1. outward N diffusion at RuAl(110) (Al/Ru termination), 1.3 N/nm², subsurface (≤ 2.15 Å deep) → surface, most stable site of each: RPBE + harmonic transition-state theory on rescaled rev-vdW-DF2 geometries and vibrations (remark: not checked against measurements) common logarithm of the first-order rate constant (s⁻¹) at 200 °C 11.5, common logarithm of the first-order rate constant (s⁻¹) at 300 °C 11.8, common logarithm of the first-order rate constant (s⁻¹) at 400 °C 12.0